{"formula": "aqueous species Ni(NH3)5(H2O)²⁺", "case": "octahedral structure, 2S + 1 = 3", "xc": "B3LYP-D4/C-PCM with 12 explicit outer waters", "average Ni–NH3 bond length [Å]": 2.142, "mean nickel–oxygen distance for inner-sphere water ligands [Å]": 2.150, "no. of H-bonds donated to outer H₂O": 3, "number of hydrogen bonds accepted from outer-sphere water molecules": 1}